- the product complex of the gas-phase ligand exchange RuCl2(CO)3 + AlH3 → RuHCl(CO)3 + AlH2Cl, singlet: PBE0-D3(BJ)//ωB97X-D3(BJ) (remark: not checked against measurements) 298 K enthalpy referenced to the isolated reactants -358.0 kJ mol⁻¹
- initial complex of WOCl4 with AlH3 on the gas-phase ligand-exchange pathway to WH(O)Cl3 + AlH2Cl, spin-zero state: ωB97M-V//ωB97X-D3(BJ) (remark: not checked against measurements) 298 K enthalpy referenced to the isolated reactants -87.7 kJ mol⁻¹
- intermediate in the gas-phase exchange of ligands between IrCl3 and Al(CH3)3 to give Ir(CH3)Cl2 and Al(CH3)2Cl, triplet, with both the old and the new bonds, off the path: PW6B95-D3(BJ)//ωB97X-D3(BJ) (remark: not checked against measurements; strong spin-orbit coupling is left out) 298 K enthalpy referenced to the isolated reactants -177.4 kJ mol⁻¹
- intermediate of the gas-phase reaction SiCl(CH3)3 + Si(NH2)(OSiH3)3 → Si(CH3)3(NH2) + SiCl(OSiH3)3, singlet, whose only reacting bonds are the old Si-N and the new Si-N; second reactant: a molecular model of an amino group on oxide; surface modeled: silicon oxynitride: ωB97M-V//ωB97X-D3(BJ) (remark: not checked against measurements) 298 K enthalpy referenced to the isolated reactants 17.2 kJ mol⁻¹
- the reactant complex of the gas-phase oxidative addition Ir(acac)(CO) + NH3 → IrH(acac)(NH2)(CO), singlet; acac: acetylacetonate: PBE0-D3(BJ)//ωB97X-D3(BJ) (remark: not checked against measurements) 298 K enthalpy referenced to the isolated reactants -200.3 kJ mol⁻¹
- reactant complex of the gas-phase reaction Al(CH3CH(CH3)O)(CH3)2 + Si(OH)(CH3)(OSiH3)2 → Al(OSi(CH3)(OSiH3)2)(CH3CH(CH3)O)(CH3) + CH4, singlet; second reactant: a molecular model of a silanol beside a methyl; surface modeled: a low-k organosilicate: ωB97M-V//ωB97X-D3(BJ) (remark: not checked against measurements) 298 K enthalpy referenced to the isolated reactants -99.1 kJ mol⁻¹
- exit-channel complex of the protolysis Pt(CH2CHCH2)2(g) + HCl(g) → Pt(CH2CHCH2)Cl(g) + CH3CHCH2(g), spin-zero state: PBE0-D3(BJ)//ωB97X-D3(BJ) (remark: not checked against measurements) 298 K enthalpy referenced to the isolated reactants -115.8 kJ mol⁻¹
- reactant complex of the gas-phase reaction Hf(N(CH3)2)3Cp + SiH3NHSiH3 → Hf(N(SiH3)2)(N(CH3)2)3 + CpH, singlet; second reactant: a molecular model of an imide bridge; surface modeled: silicon nitride: r²SCAN-D4//ωB97X-D3(BJ) (remark: not checked against measurements) 298 K enthalpy referenced to the isolated reactants -30.7 kJ mol⁻¹
- complex of Hf(SiH3)F3 with HF resulting from gas-phase silyl group transfer between HfF4 and SiH4, spin-zero state: r²SCAN-D4//ωB97X-D3(BJ) (remark: not checked against measurements) 298 K enthalpy referenced to the isolated reactants 179.3 kJ mol⁻¹
- intermediate of the gas-phase ligand exchange Ni(acac)2 + AlH3 → NiH(acac) + AlH2(acac), triplet, with both the old and the new bonds; acac: acetylacetonate: r²SCAN-D4//ωB97X-D3(BJ) (remark: not checked against measurements; a ground state's spin is unsure) 298 K enthalpy referenced to the isolated reactants -161.6 kJ mol⁻¹
- pre-addition complex of MoO2Br2 with N2H4 en route to MoO(NH2NH)(OH)Br2 in the gas phase, spin-zero state: r²SCAN-D4//ωB97X-D3(BJ) (remark: not checked against measurements) 298 K enthalpy referenced to the isolated reactants -84.6 kJ mol⁻¹
- product complex for the gas-phase ligand-exchange reaction RhCl3 + AlI3 → RhCl2I + AlClI2, spin-zero state: PBE0-D3(BJ)//ωB97X-D3(BJ) (remark: not checked against measurements; a ground state's spin is unsure) 298 K enthalpy referenced to the isolated reactants -268.8 kJ mol⁻¹
- the product complex of the gas-phase silylation Ni(CH2CHCH2)Cp + SiH4 → Ni(CH2CHCH2)(SiH3) + CpH, singlet: r²SCAN-D4//ωB97X-D3(BJ) (remark: not checked against measurements) 298 K enthalpy referenced to the isolated reactants 11.3 kJ mol⁻¹
- an intermediate of the gas-phase ligand exchange Ru(C2H5)Cp(CO)2 + AlCl3 → Ru(C2H5)Cl(CO)2 + AlCpCl2, singlet, with both the old and the new bonds: PW6B95-D3(BJ)//ωB97X-D3(BJ) (remark: not checked against measurements) 298 K enthalpy referenced to the isolated reactants -25.3 kJ mol⁻¹
- pre-reaction complex of the gas-phase protolysis TaF5 + CH3CH(CH3)OH → Ta(CH3CH(CH3)O)F4 + HF, spin-zero state: ωB97M-V//ωB97X-D3(BJ) (remark: not checked against measurements) 298 K enthalpy referenced to the isolated reactants -116.8 kJ mol⁻¹
- intermediate of the gas-phase ligand exchange Rh(cod)Cp + AlCl3 → Rh(cod)Cl + AlCpCl2, singlet, with both the old and the new bonds; cod: 1,5-cyclooctadiene: ωB97M-V//ωB97X-D3(BJ) (remark: not checked against measurements) 298 K enthalpy referenced to the isolated reactants -46.0 kJ mol⁻¹
- Al(CH3)2F···Si(CH3)(OSiH3)3 product complex formed from Al(CH3)3 and SiF(OSiH3)3 in the gas phase, singlet; second reactant: a molecular model of a fluoride; surface modeled: silica: ωB97M-V//ωB97X-D3(BJ) (remark: not checked against measurements) 298 K enthalpy referenced to the isolated reactants -146.2 kJ mol⁻¹
- reactant complex of the gas-phase reaction HfCpCl3 + HOSiH2OSiH2OH → Hf(OSiH2OSiH2OH)CpCl2 + HCl, singlet; path: proton relay through the neighboring OH; second reactant: a molecular model of a pair of neighbouring silanols; surface modeled: silica: r²SCAN-D4//ωB97X-D3(BJ) (remark: not checked against measurements) 298 K enthalpy referenced to the isolated reactants -81.6 kJ mol⁻¹
- pre-reaction complex for Mo(CO)5 + SiH3NHSiH3 → MoH(N(SiH3)2)(CO)5 in the gas phase, singlet; second reactant: a molecular model of an imide bridge; surface modeled: silicon nitride: ωB97M-V//ωB97X-D3(BJ) (remark: not checked against measurements) 298 K enthalpy referenced to the isolated reactants -94.9 kJ mol⁻¹
- reactant complex of the gas-phase reaction Ru(C2H5)Cp(CO) + SiH3NHSiH3 → RuH(N(SiH3)2)(C2H5)Cp(CO), singlet; second reactant: a molecular model of an imide bridge; surface modeled: silicon nitride: PBE0-D3(BJ)//ωB97X-D3(BJ) (remark: not checked against measurements) 298 K enthalpy referenced to the isolated reactants -35.6 kJ mol⁻¹
- reactant complex (RC) of the protolysis CuCl(g) + CH3OH(g) → Cu(CH3O)(g) + HCl(g), spin-zero state: r²SCAN-D4//ωB97X-D3(BJ) (remark: not checked against measurements) 298 K enthalpy referenced to the isolated reactants -133.9 kJ mol⁻¹
- reactant complex of the gas-phase reaction Al(CH3CH(CH3)O)(CH3)2 + Si(O)(OSiH3)3 → Al(CH3CH(CH3)O)(CH2)(CH3) + Si(OH)(OSiH3)3, doublet; second reactant: a molecular model of a non-bridging oxygen, which is an Si-O radical; surface modeled: silica: PW6B95-D3(BJ)//ωB97X-D3(BJ) (remark: not checked against measurements) 298 K enthalpy referenced to the isolated reactants -288.1 kJ mol⁻¹
- the reactant complex of the gas-phase protolysis RhCl(CO)2 + (CH3)2NNH2 → Rh(CH3N(CH3)NH)(CO)2 + HCl, singlet: ωB97M-V//ωB97X-D3(BJ) (remark: not checked against measurements) 298 K enthalpy referenced to the isolated reactants -161.5 kJ mol⁻¹
- VOCl2···SiH3Cl product complex formed by gas-phase abstraction from VOCl3 by SiH3, in the doublet electronic state: ωB97M-V//ωB97X-D3(BJ) (remark: not checked against measurements) 298 K enthalpy referenced to the isolated reactants -243.5 kJ mol⁻¹